Sn2Si5 (space group No. 12) was studied in DFT-HSE06, where its closest contact distance among atoms other than hydrogen equals 2.333 Å.